{"compound": "trigonal ordered Hf0.5Ti1.5BiP", "space_group": "P3m1", "method": "PET-MAD-S 1.6 (machine-learned potential)", "formation energy [eV/atom]": -0.88}
{"compound": "tetragonal Al8Cr", "space_group": "I4/mmm", "method": "r2SCAN meta-GGA", "remark": "doubtful", "volume [Å³/atom]": 15.6}
{"compound": "tetragonal ordered Cs0.5Rb0.5Br0.5I0.5", "space_group": "P4/mmm", "system": "ε_[100] = -2%, uniaxial", "method": "PET-OMAD-S (machine-learned potential)", "remark": "without LO-TO splitting", "highest zone-center phonon frequency [cm-1]": 85}
{"compound": "tetragonal GaCuOTe", "space_group": "P4/nmm", "method": "SevenNet-l3i5 (machine-learned potential)", "remark": "without LO-TO splitting", "highest zone-center phonon frequency [cm-1]": 485}
{"compound": "monoclinic SnBa2Te3", "space_group": "C2/c", "system": "under biaxial strain of -1.5% in the (001) plane", "method": "AM05", "remark": "doubtful", "hole mass (harmonic mean over directions) [m_e]": 0.879}
{"compound": "O1-NiO2", "space_group": "P-3m1", "system": "ε_[1-100] = +0.8%, uniaxial", "method": "DFT-LDA", "remark": "doubtful: it relaxed to a cell whose proportions differ from the given one's by over 8%", "volume [Å³/atom]": 9.3}
{"compound": "monoclinic AlGa2P3", "space_group": "Cm", "system": "at 3 gigapascals", "method": "GFN1-xTB (tight binding)", "volume [Å³/atom]": 21.2}
{"compound": "SnPt2SSe5", "space_group": "P3m1", "system": "+3% biaxial strain in the (0001) plane, other dimensions held", "method": "DFT-LDA", "density of states within about 0.2 eV of the Fermi level [states/eV per atom]": 0.148}